{"formula": "CH3C(O)CHCCH2 adsorbate on NiSi2(111), Si-terminated", "xc": "rev-vdW-DF2", "shortest C-Si distance (adsorbate C, surface Si) [Å]": 1.88, "shortest C-Ni distance (adsorbate C, surface Ni) [Å]": 2.13, "shortest O-Si distance (adsorbate O, surface Si) [Å]": 1.69, "longest carbon-carbon bond length in the adsorbate [Å]": 1.54, "adsorbate C–O bond length [Å]": 1.38}
{"formula": "CH3CHC/RuSi(110) (CsCl-type, Ru/Si-terminated)", "xc": "rev-vdW-DF2", "shortest C-Si distance (adsorbate C, surface Si) [Å]": 1.84, "shortest C-Ru distance (adsorbate C, surface Ru) [Å]": 2.07, "longest carbon-carbon bond length in the adsorbate [Å]": 1.51, "adsorbate C–H bond length [Å]": 1.10}
{"formula": "CCCHCHCC adsorbed on the TiSi2 (131) facet terminated by silicon and titanium (C54 structure, a axis shortest, c axis longest)", "xc": "rev-vdW-DF2", "shortest C-Si distance (adsorbate C, surface Si) [Å]": 1.89, "shortest C-Ti distance (adsorbate C, surface Ti) [Å]": 2.01, "longest carbon-carbon bond length in the adsorbate [Å]": 1.47, "maximum C-H bond length within the adsorbate [Å]": 1.10}
{"formula": "ring-C6 adsorbed on Si-terminated tetragonal WSi2(112)", "case": "ring-C6: a ring of bare carbon atoms", "xc": "rev-vdW-DF2", "remark": "the surface itself rearranges; a pose that displaces a surface atom is lower", "shortest C-Si distance (adsorbate C, surface Si) [Å]": 1.82, "shortest C-W distance (adsorbate C, surface W) [Å]": 2.29, "longest carbon-carbon bond length in the adsorbate [Å]": 1.42}